Relaxed structures from a DFT study of a (001) superlattice of anatase TiO2 and SiO2; 5 and 1 cation planes in turn, stress-free

They can include metastable forms, forms that only their symmetry keeps from distorting, and reference structures, such as a clean host or a free molecule. Many lattices were held, and may come from another functional. Learned potentials proposed many of the starting structures, and made any amorphous part.

A crystal, started in the anatase structure (Ti5SiO12), relaxed in PBEsol with the lattice free:
{"group": "I-4m2", "cell": {"a": 3.704, "c": 28.743}, "sites": [["O", "4e", 0, 0, 0.1013], ["O", "4e", 0, 0, 0.2401], ["O", "4e", 0, 0, 0.4302], ["O", "4f", 0, 0.5, 0.0157], ["O", "4f", 0, 0.5, 0.1551], ["O", "4f", 0, 0.5, 0.6898], ["Si", "2d", 0, 0.5, 0.75], ["Ti", "2b", 0, 0, 0.5], ["Ti", "4e", 0, 0, 0.1715], ["Ti", "4f", 0, 0.5, 0.0855]]}

A crystal, started in the anatase structure (Ti5SiO12), relaxed in r2SCAN+rVV10 with the lattice free:
{"group": "I-4m2", "cell": {"a": 3.708, "c": 28.598}, "sites": [["O", "4e", 0, 0, 0.1013], ["O", "4e", 0, 0, 0.2406], ["O", "4e", 0, 0, 0.4299], ["O", "4f", 0, 0.5, 0.0155], ["O", "4f", 0, 0.5, 0.1556], ["O", "4f", 0, 0.5, 0.6899], ["Si", "2d", 0, 0.5, 0.75], ["Ti", "2b", 0, 0, 0.5], ["Ti", "4e", 0, 0, 0.1719], ["Ti", "4f", 0, 0.5, 0.0856]]}

A crystal, started in the anatase structure (Ti5SiO12), relaxed in LDA with the lattice free:
{"group": "C2", "cell": {"a": 5.192, "b": 5.192, "c": 14.476, "beta": 99.55}, "sites": [["O", "4c", 0.0552, 0.601, 0.1207], ["O", "4c", 0.0627, 0.3308, 0.6394], ["O", "4c", 0.0798, 0.1085, 0.1903], ["O", "4c", 0.084, 0.8216, 0.7033], ["O", "4c", 0.2348, 0.0793, 0.4684], ["O", "4c", 0.2409, 0.8504, 0.9802], ["Si", "2a", 0, 0.6005, 0], ["Ti", "2b", 0, 0.3303, 0.5], ["Ti", "4c", 0.1709, 0.0814, 0.3288], ["Ti", "4c", 0.1774, 0.8505, 0.8427]]}
